DFT results

compound	functional	remark	barrier height from the adsorbed reactant to the transition state [eV]
the reaction CH3C(CH)CHC(CH2)CH3* → CH3C(C)CHC(CH2)CH3* + H* on Ru(0001)	optB88-vdW//rev-vdW-DF2	the same calculation in rev-vdW-DF2 missed its lab check	0.21
the reaction cyclo[CH(O)CHCHCHCHCH]* → cyclo[CCHCHCH(O)CHCH]* + H* on Mo(110)	optB88-vdW//rev-vdW-DF2	the same calculation in rev-vdW-DF2 missed its lab check	1.10